First-principles data

With DFT-r2SCAN, we obtain for Sc₆CO₃N₂ (C2/m, monoclinic) a real dielectric function ε_1(633 nm) of -0.07 and an imaginary part of the dielectric function at 633 nm of 0.99.